Computed values

At the r2SCAN+rVV10 level, the reaction H* → H(g) (desorption of a radical) at a surface C atom at a step's edge on H-covered 4H-SiC(0001) with bilayer steps (2.62 nm² cell) shows a length of the C-H bond before it breaks of 1.10 Å.